First-principles data

A neutral vacant Al site (Va_Al) in Ag2CuAl in P2/m (32-atom simulation cell) was studied in r2SCAN, where its mean outward shift of the defect site's first shell of neighbours equals -0.001 Å and its largest shift of a host atom equals 0.180 Å. A neutral Mg vacancy in Mg2TiIn3S8 in R-3m (28-atom cell) was studied in HSE06, where its computed widest gap near the Fermi level equals 1.913 eV, its computed gap between filled and empty levels equals 1.913 eV, its net spin moment of the cell equals 0.000 μB and its largest spin moment on one atom equals 0.000 μB.